DFT results

crystal  system  theory  remark  result
SiH3CH3* dissociation into CH3* + SiH3* on the silicon-terminated (210) surface of HfSi (b < c < a setting)  -  harmonic transition-state theory on rev-vdW-DF2  this method missed its lab check on barriers  log10 of the forward rate coefficient in s⁻¹ at 200 °C 1.0; log10 of the forward rate coefficient in s⁻¹ at 300 °C 3.0; log10 of the forward rate coefficient in s⁻¹ at 400 °C 4.4; lg(k_rev/s⁻¹) at 300 °C, site-normalised, unit coverages 7.7; log10 of the fraction of gas-phase collisions with the surface that lead to reaction at 300 °C -2.9
the reaction Ru(acac)3* → Ru(CH3C(O)CC(CH3)O)(acac)2* + H* on Al-terminated RuAl(100) precovered with 22.3 Ru per nm²  1.61 nm² cell, acac: acetylacetonate  harmonic transition-state theory on rev-vdW-DF2  this method missed its lab check on clean surfaces' barriers; the search may have missed a lower arrangement of the layer; may be too fast, as any rise to the separated fragments isn't counted  log10 of the forward rate coefficient in s⁻¹ at 200 °C 4.1; log10 of the forward rate coefficient in s⁻¹ at 300 °C 5.7; log10 of the forward rate coefficient in s⁻¹ at 400 °C 6.9; log10 of the fraction of gas-phase collisions with the surface that lead to reaction at 300 °C 0.0
reaction Rh(cod)(Cp)* → Rh(cyclo[CH2CH2CHCHCH2CHCHCH])(Cp)* + H* on Rh(211) precovered with 7.3 CO per nm²  1.78 nm² cell, cod: 1,5-cyclooctadiene  harmonic transition-state theory on rev-vdW-DF2  this method missed its lab check on clean surfaces' barriers; an adsorbate's ring lies on the surface, and has nearly left its metal; the barrier may be far too high, as the path may not begin at the reactant's lowest pose; may be too fast, as any rise to the separated fragments isn't counted  log10 of the forward rate coefficient in s⁻¹ at 200 °C 5.5; log10 of the forward rate coefficient in s⁻¹ at 300 °C 6.7; log10 of the forward rate coefficient in s⁻¹ at 400 °C 7.6
OH(a) → H(a) + O(a) on the (211) face of iridium precovered with oxygen at 9.1 atoms/nm²  surface cell area 1.09 nm²  harmonic transition-state theory on r²SCAN+rVV10//rev-vdW-DF2  the same calculation in rev-vdW-DF2 missed its lab check on clean surfaces' barriers; the layer rearranges into a higher form than its reference, and a lower one may exist; the layer has a lower arrangement that the search missed; the search may have missed a lower arrangement of the layer  log10 of the forward rate coefficient in s⁻¹ at 200 °C -0.2; log10 of the forward rate coefficient in s⁻¹ at 300 °C 2.1; log10 of the forward rate coefficient in s⁻¹ at 400 °C 3.8
MoCl4(ads) → MoCl3(ads) + Cl(ads) on Mo(110) at a C2H5 precoverage of 3.6 nm⁻²  surface cell area 1.12 nm²  harmonic transition-state theory on RPBE//rev-vdW-DF2  it may split as it lands; may be too fast, as any rise to the separated fragments isn't counted; further bonds break past the saddle  log10 of the forward rate coefficient in s⁻¹ at 200 °C 13.0; log10 of the forward rate coefficient in s⁻¹ at 300 °C 13.1; log10 of the forward rate coefficient in s⁻¹ at 400 °C 13.1
reaction AlBr* → Al* + Br* on Al-terminated D023-ZrAl3(110)  -  harmonic transition-state theory on rev-vdW-DF2  this method missed its lab check on barriers  log10 of the forward rate coefficient in s⁻¹ at 200 °C 10.0; log10 of the forward rate coefficient in s⁻¹ at 300 °C 10.4; log10 of the forward rate coefficient in s⁻¹ at 400 °C 10.7; lg(k_rev/s⁻¹) at 300 °C, site-normalised, unit coverages 7.0; log10 of the fraction of gas-phase collisions with the surface that lead to reaction at 300 °C 0.0
ring opening of adsorbed cyclo[CCHCHCHCH] to adsorbed CHCHCHCCH on Al-terminated NiAl(100)  -  harmonic transition-state theory on r²SCAN+rVV10//rev-vdW-DF2  the same calculation in rev-vdW-DF2 missed its lab check on barriers  log10 of the forward rate coefficient in s⁻¹ at 200 °C -3.3; log10 of the forward rate coefficient in s⁻¹ at 300 °C -0.4; log10 of the forward rate coefficient in s⁻¹ at 400 °C 1.6; log10(k_−1/s⁻¹), reverse step, T = 300 °C -1.7
reaction Cu(dmap)2* + H* → Cu(dmap)* + Hdmap* on Al/Cu-terminated η2-CuAl(001) (axes b < c < a)  Hdmap: 1-dimethylamino-2-propanol, dmap: 1-dimethylamino-2-propoxide  harmonic transition-state theory on RPBE//rev-vdW-DF2  -  log₁₀(k1/s⁻¹), forward step, per site with θ = 1 for each adsorbed reactant, T = 200 °C -0.4; log₁₀(k1/s⁻¹), forward step, per site with θ = 1 for each adsorbed reactant, T = 300 °C 2.3; log₁₀(k1/s⁻¹), forward step, per site with θ = 1 for each adsorbed reactant, T = 400 °C 4.2; lg(k_rev/s⁻¹) at 300 °C, site-normalised, unit coverages 2.1
the reaction Cu(dmap)2* → Cu(CH3N(CH3)CH2CH(CH2)O)(dmap)* + H* on Al-terminated θ-CuAl2(001) precovered with 21.9 Cu per nm²  1.83 nm² cell, dmap: 1-dimethylamino-2-propoxide  harmonic transition-state theory on r²SCAN+rVV10//rev-vdW-DF2  the same calculation in rev-vdW-DF2 missed its lab check on clean surfaces' barriers; the surface itself rearranges; a bond is so stretched that an adsorbate may be little more than its pieces; the layer has a lower arrangement that the search missed; the layer is metastable; may be too fast, as any rise to the separated fragments isn't counted  log10 of the forward rate coefficient in s⁻¹ at 200 °C -4.1; log10 of the forward rate coefficient in s⁻¹ at 300 °C -1.2; log10 of the forward rate coefficient in s⁻¹ at 400 °C 0.9
dissociation of adsorbed SiI4 into adsorbed SiI3 and I on the Co/Si-terminated CoSi2(110) surface  -  harmonic transition-state theory on rev-vdW-DF2  this method missed its lab check on barriers  log10 of the forward rate coefficient in s⁻¹ at 200 °C 12.1; log10 of the forward rate coefficient in s⁻¹ at 300 °C 12.2; log10 of the forward rate coefficient in s⁻¹ at 400 °C 12.3; lg(k_rev/s⁻¹) at 300 °C, site-normalised, unit coverages -0.9; log10 of the fraction of gas-phase collisions with the surface that lead to reaction at 300 °C 0.0
elementary step Al(acac)(CH3)2* → Al(acac)(CH3)* + CH3* on the platinum (111) surface  acac: acetylacetonate  harmonic transition-state theory on RPBE//rev-vdW-DF2  a bond is so stretched that an adsorbate may be little more than its pieces; the reactant is unbound in this method, so this means little  log10 of the forward rate coefficient in s⁻¹ at 200 °C 11.8; log10 of the forward rate coefficient in s⁻¹ at 300 °C 12.2; log10 of the forward rate coefficient in s⁻¹ at 400 °C 12.4
the reaction SiH3Cl* → SiH2Cl* + H* on Co/Si-terminated CoSi(100) precovered with 2.6 acac per nm²  1.56 nm² cell, acac: acetylacetonate  harmonic transition-state theory on rev-vdW-DF2  this method missed its lab check on clean surfaces' barriers; the barrier may be too high, as the path starts above the reactants' lowest state  log10 of the forward rate coefficient in s⁻¹ at 200 °C 9.2; log10 of the forward rate coefficient in s⁻¹ at 300 °C 9.9; log10 of the forward rate coefficient in s⁻¹ at 400 °C 10.5; lg(k_rev/s⁻¹) at 300 °C, site-normalised, unit coverages 6.4; common logarithm of the reaction probability per surface collision from the gas phase at 300 °C, layer blocking not included -2.7